crystal & case & theory & remark & C 1s core ionization energy (relative to the vacuum level of the surface with no adsorbate, calibrated using one experimental peak) [eV] \\
\hline
β-Si$_{3}$N$_{4}$ (0001) surface without adsorbates & C atom (bonded to H and 2 C, and to Si of the surface) of intact adsorbed Ru(EtCp)2, θ = 0.67 nm⁻² & r2SCAN ΔSCF on r2SCAN+rVV10 geometries & its lab check passed, but had no case like this; the surface is metastable, as it has a lower form; partly dissociated, with a bond stretched by over 18% & 289.53 \\